First-principles data

formula & system & functional & remark & O 1s BE (vs. E$_{vac}$ of the adsorbate-free surface, one-point calibration to experiment) [eV] & ΔE$_{B}$(O 1s) relative to the substrate line [eV] \\
\hline
α-cristobalite SiO2(101) with 4.9 single silanols per nm² & O atom (in CH3O3S; bonded to S) of the adsorbed product of the step OH* + MeSO3H → O3SMe* + H2O, coverage 0.61 per nm² & HSE06 ΔSCF on r²SCAN+rVV10 geometries & its lab check passed, but had no case like this; the product may have lower forms & 538.22 & 0.26 \\